Calculated properties

DFT-PBEsol predicts that the band of the S-H stretch of SH bonded to Hf (one mode per cell) at the reacting site after the step O-Hf(OMe)3* + H2S → O-Hf(OMe)2(SH)* + MeOH (earlier: Hf(OMe)4 monomer binds at O-H and loses OMe as MeOH) on (101) surface of α-cristobalite SiO2 with 4.9 Q³ silanols/nm² (simulation cell of 1.6 nm²) (remark: not checked against measurements; the product may have lower forms; rough, from few k-points) has an infrared intensity (per cell, summed over both in-plane directions) of 1.0 km/mol.